Simulation summary

| crystal | case | theory | mean bond length from Co to the ligand's alcohol OH [Å] | mean bond length from Co to the ligand's amine N [Å] | mean bond length from Co to water [Å] | number of hydrogen bonds donated to the outer waters | number of hydrogen bonds accepted from the outer waters |
|---|---|---|---|---|---|---|---|
| [Co(C2H7NO)(H2O)4]³⁺ dissolved in water | octahedral, singlet, ligand bound by 1 alcohol OH and 1 amine N, protonated at coordinated alcohol O; ligand, in any protonation state: ethanolamine | B3LYP-D4/C-PCM with 12 explicit outer waters | 1.926 | 1.933 | 1.922 | 10 | 0.00 |